Rh-substituting Ge at the [001] symmetric tilt Σ5 (310) grain boundary in CsCl-type RhAl, most compressed Rh substitutional site, solute coverage 1/0.84 nm⁻²
functional: DFT (r2SCAN)
remark: not checked against measurements
solute segregation energy, referenced to a substitutional site in bulk RhAl (negative values favour segregation): -0.51 eV

substitutional Mn on Al sites at the RhAl(110)/O-terminated α-quartz SiO2(0001) coincidence interface, substituting for Al 0.8 Å from the interface plane, one solute atom per 1.25 nm², matched at 10:6 surface cells, rotated by 0°, SiO2 strained by 0.9% and -1.1%
functional: DFT (r2SCAN)
remark: not checked against measurements; an idealized interface, with no sites tried inside the SiO2; the partner has distorted
solute segregation energy, referenced to a substitutional site in bulk RhAl (negative values favour segregation): 0.38 eV